Simulation summary

amorphous SiO2 surface model (OH coverage = 4.1 nm⁻²), band of the bend of OH bonded to Si (the 2nd highest in wavenumber of 3 such; 2 modes per cell) at the reacting site before the step O-H* + O-MoOCl3* → (O)2MoOCl2* + HCl (earlier: MoOCl4 binds at O-H and loses Cl as HCl), 1.5 nm² surface cell by GGA-PBEsol (remark: not checked against measurements; one small patch, and a learned potential made the glass; rough, from few k-points) -> infrared intensity (per cell, summed over both in-plane directions) 600 km/mol